r²SCAN predicts that orthorhombic ZrCuZnSn (Pmmm) (remark: metallic, and in good metals electrons carry most of the heat) has a Pugh ratio (K/G) of 1.74, a longitudinal sound velocity v_L of 4.97 km s⁻¹, a speed of sound (transverse waves) of 2.84 km s⁻¹, a Debye sound velocity v_D of 3.15 km s⁻¹, a θ_Debye of 361 K and a lower limit of lattice thermal conductivity of 0.88 W/m·K.
HSE predicts that rhombohedral Y8GeSe3S3 (R-3m) has a theoretical band gap of 0.00 eV.